Ag at the Cu(111)/B1-TaN(111) CSL interface (Ta termination), one solute atom per 0.72 nm², matched at 13:9 surface cells, rotated by 13.9°, TaN strained by -2.3% and -2.3% by DFT-PBEsol (remark: not checked against measurements; an idealized interface, with no sites tried inside the TaN; the partner has distorted) → min E<sub>seg</sub> vs. substitutional solute in bulk Cu (E<sub>seg</sub> < 0: segregation favored) -0.15 eV
cobalt impurity at the CSL Σ9 (114)[1-10] symmetric tilt boundary in fcc copper, substituting for Cu 2.1 Å from the boundary plane, one solute atom per 1.08 nm² by DFT-r2SCAN (remark: this method missed its lab check) → energy change on moving the solute from a substitutional site in bulk Cu to the segregation site 0.06 eV